## TiWMoHfO8 (Pmmm), (100) biaxial strain, ε = +2%
revPBE results
remark: doubtful: the average over energy may be far from the value at the Fermi level itself, and can even change the other way
density of electronic states g(E) within roughly 0.4 eV on either side of the Fermi level: 0.468 states/eV per atom

## W5MoN6 (P-6m2), +1% biaxial strain in the (0001) plane
revPBE results
density of electronic states g(E) within roughly 0.4 eV on either side of the Fermi level: 0.554 states/eV per atom

## GeSSe (C2)
revPBE+D3 results
remark: doubtful
density of electronic states g(E) within roughly 0.4 eV on either side of the Fermi level: 0.205 states/eV per atom

## Ti4Ta4CN7 (Amm2)
BLYP results
density of electronic states g(E) within roughly 0.4 eV on either side of the Fermi level: 0.418 states/eV per atom

## NiAuS2 (R-3m), using the AuCrS2 cell parameters
PBEsol results
density of electronic states g(E) within roughly 0.4 eV on either side of the Fermi level: 0.610 states/eV per atom

## Ge3Si2C (Cm)
AM05 results
remark: doubtful: the cell's symmetry or starting geometry may have kept it from a lower structure
density of electronic states g(E) within roughly 0.4 eV on either side of the Fermi level: 0.103 states/eV per atom

## Sn2ReMoS8 (Pmm2), +1% [001] uniaxial strain
LAK results
density of electronic states g(E) within roughly 0.4 eV on either side of the Fermi level: 0.258 states/eV per atom

## Nb2Hf3O10 (I4/mmm)
SCAN results
density of electronic states g(E) within roughly 0.4 eV on either side of the Fermi level: 0.557 states/eV per atom

## rock-salt VO (Fm-3m), (110) biaxial strain, ε = -3%
PBEsol results
density of electronic states g(E) within roughly 0.4 eV on either side of the Fermi level: 0.640 states/eV per atom
largest atomic spin magnetic moment: 1.717 μB
mean in-plane normal stress in the tension-positive convention: -6.324 GPa

## Li4C2N3F3 (P-62m)
PBE+D3(BJ) results
remark: doubtful
density of electronic states g(E) within roughly 0.4 eV on either side of the Fermi level: 0.379 states/eV per atom

## Al5Co (R-3c)
r2SCAN results
density of electronic states g(E) within roughly 0.4 eV on either side of the Fermi level: 0.520 states/eV per atom

## WNbTa2O8 (C2/m), C2/m configuration
PBE results
density of electronic states g(E) within roughly 0.4 eV on either side of the Fermi level: 0.452 states/eV per atom